When a single S-for-Si substitution 5.0 Å under the mixed Si–Ti termination of TiSi(210) (axis convention b < c < a) is calculated with rev-vdW-DF2, the height of the sulfur atom over the uppermost atoms of the pristine surface is -5.02 Å, the displacement Δr of S from its nominal lattice site is 0.15 Å, the S–Ti nearest-neighbour distance is 2.43 Å, the S–Si nearest-neighbour distance is 2.59 Å, the partial charge on S from Bader analysis is -1.39 e and the Δr_max (host atoms) is 0.12 Å. When atomic S on the Si-terminated PtSi(011) surface (axes b < a < c, 1.3 S atoms/nm², most stable site) is calculated with rev-vdW-DF2, the height of the sulfur atom over the uppermost atoms of the pristine surface is 1.58 Å, the S–Si nearest-neighbour distance is 2.05 Å and the partial charge on S from Bader analysis is -0.92 e.